γ-TeO2, (100) slab, 8.6 Å thick film by DFT-PBEsol => surface energy 0.50 J/m2
BaSrBiAt (R3m), (11-20) slab, 7.5 Å thick film by DFT-HSE06 => ionization potential 3.53 eV
Sc3ZnN (R-3c), (10-10) slab, 7.1 Å thick film by DFT-PBEsol => work function 3.16 eV
CsC (P31m), neutral point defect C_i, C-rich case, periodic cell with 36 atoms by PET-OMat-S (machine-learned potential) => formation energy 0.51 eV
Rh2MoO6 (P42/mnm), neutral point defect O_i, simulation box of 36 atoms by DFT-r2SCAN => largest shift of a host atom 0.678 Å
In4NP2As (Pmm2) by r²SCAN+D3(BJ) => density of states within about 0.4 eV of the Fermi level 0.030 states/eV per atom
PdZrAs2 (P4/nmm) by DFT-HSE06 => density of states within about 0.2 eV of the Fermi level 0.353 states/eV per atom
Ti3Ni2Zn (P4/mmm) by PET-OMat-S (machine-learned potential) => volume 14.2 Å³/atom